First-principles data

Q: What does r2SCAN on HSE06 geometries give for the Al_Si–Zn_Si complex in silicon-I (charge 0, spin 1/2, about Cs symmetry, nucleus: Si with 4 Si at 2.36 to 2.37 Å, 3.82 Å from the atom with the most spin, mean of 2 alike) (remark: the cell is far too small for this state; the isotropic part lacks core polarization)?
A: The ²⁹Si a_iso is -6.21 MHz and the anisotropic ²⁹Si hyperfine constant b (A∥ = a + 2b) is -2.51 MHz.